With DFT (r2SCAN), we obtain for Nb2ZrO6F2 (space group Cmm2) a formation energy ΔEcp relative to the most competing phases of 92 meV atom⁻¹.
With r2SCAN+rVV10, we obtain for LaTe2O5Cl (space group P-1) a formation energy ΔEcp relative to the most competing phases of -10 meV atom⁻¹.
Calculations on Al2ZnAs4 (space group P21) with DFT (r2SCAN) yield a formation energy ΔEcp relative to the most competing phases of 35 meV atom⁻¹.
Calculations on PdNaH2 (space group P4/mmm) with DFT (r2SCAN) yield a formation energy ΔEcp relative to the most competing phases of -10 meV atom⁻¹ and a Fermi-level density of states of 0.13 per eV per atom.
With r2SCAN+rVV10, we obtain for antimony triiodide (SbI3) (space group C2/m) a formation energy ΔEcp relative to the most competing phases of 21 meV atom⁻¹.
Calculations on Na2CaC2O6 (space group P1) with DFT (r2SCAN) yield a formation energy ΔEcp relative to the most competing phases of 36 meV atom⁻¹.
Calculations on InCuBaS3 (space group Cmcm) with DFT (r2SCAN) yield a formation energy ΔEcp relative to the most competing phases of 46 meV atom⁻¹.
Calculations on Si8BAs (space group P1) with DFT (r2SCAN) yield a formation energy ΔEcp relative to the most competing phases of 34 meV atom⁻¹.
With DFT (r2SCAN), we obtain for Li2ZnMo2N4 (space group P-3m1) a formation energy ΔEcp relative to the most competing phases of 12 meV atom⁻¹.
Calculations on Bi2ReZr3Hf3 (space group P-62m) with DFT (r2SCAN) yield a formation energy ΔEcp relative to the most competing phases of 24 meV atom⁻¹ and a Fermi-level density of states of 0.86 per eV per atom.
With DFT (r2SCAN), we obtain for BiPd2Pr (space group Fm-3m) a formation energy ΔEcp relative to the most competing phases of 111 meV atom⁻¹ and a Fermi-level density of states of 0.32 per eV per atom.
Calculations on zinc orthotitanate (Zn2TiO4) (space group P4122) with DFT (r2SCAN) yield a formation energy ΔEcp relative to the most competing phases of 12 meV atom⁻¹.
With r2SCAN+rVV10, we obtain for SnZnSrSe4 (space group I222) a formation energy ΔEcp relative to the most competing phases of 33 meV atom⁻¹.
Calculations on ZrOSe (space group Pnma) with r2SCAN+rVV10 yield a formation energy ΔEcp relative to the most competing phases of 37 meV atom⁻¹.
With DFT (r2SCAN), we obtain for ZrThF8 (space group P-4) a formation energy ΔEcp relative to the most competing phases of 31 meV atom⁻¹.
Calculations on Na2CdF4 (space group I-42d) with DFT (r2SCAN) yield a formation energy ΔEcp relative to the most competing phases of 23 meV atom⁻¹.